Simulation summary

Sn3SeTe2 (P-3m1)
functional: PBE
formation energy: -0.33 eV/atom

KIn2CP (P4mm), -1.5% equibiaxial strain in (110)
functional: PBE
volume: 25.6 Å³/atom

IrCo4Al7 (Pmmm)
functional: PBEsol
remark: doubtful: it includes the strain energy of another functional's geometry
formation energy: -0.32 eV/atom

mercury zinc tin sulfide HgZnSnS4 (I-4), -3% axial strain in the [110] direction
functional: HSE06@PBE
calculated band gap: 2.11 eV

thallium bismuth sulfide TlBiS2 (R-3m), +1.5% equibiaxial strain in (0001)
functional: HSE06@PBE
calculated smallest direct gap: 0.840 eV
experiment: unstrained TlBiS2 (R-3m): band gap = 0.4 eV

Ge2As2Te5 (P-3m1), +2.4% biaxial (0001) strain at constant perpendicular cell length
functional: rVV10
remark: doubtful: the gap is so narrow that the bands may be inverted
electron effective mass: 0.07 m_e

Mo2SSe2Te (P3m1), +1.5% biaxial (0001) strain at constant perpendicular cell length
functional: WC
electron effective mass: 0.65 m_e

MoCrO5S (Pm), -1% equibiaxial strain in (001)
functional: PBE+D3(BJ)
volume: 16.9 Å³/atom

ordered Ba0.5Ca0.5F2 (P4/mmm), +1% equibiaxial strain in (001)
functional: r2SCAN
energy relative to the unstrained cell: 0.827 meV/atom
mean in-plane stress, positive in tension: 1.206 GPa

LiBiO3 (R-3c), on the lattice of LiNbO3
functional: HSE06
calculated smallest direct gap: 2.555 eV
experiment: unstrained LiBiO3 (Pccn): optical gap = 1.7 eV (diffuse reflectance)

InGa3Se3S (P3m1)
functional: optB86b-vdW
electron effective mass: 0.11 m_e

1T-SnSe2
functional: PBE+D3(BJ)
elastic constant C33: 31.31 GPa
elastic constant C44: 10.91 GPa
Poisson's ratio (Hill average): 0.261